Compound	Space group	Method	Remark	Formation energy referenced to the I4/mmm phases of PdAu3 and PdCd3 [meV atom⁻¹]
AuCd2Pd	Fmmm, orthorhombic	r2SCAN	doubtful: the cell and its end members may not have kept one structure	-132.7